Computed values

YVO3 (space group Pnma), (001) surface, 5.2 Å film | r2SCAN | electron affinity: 3.18 eV